DFT results

We ran r²SCAN+U on Sr2MnSi2O7 melilite (at 300 K) and found that its median heat-carrier MFP is 15 nm, its median phonon group velocity (heat-carrying modes) is 2.9 km s⁻¹ and its median relaxation time of heat-carrying phonons is 5.1 ps.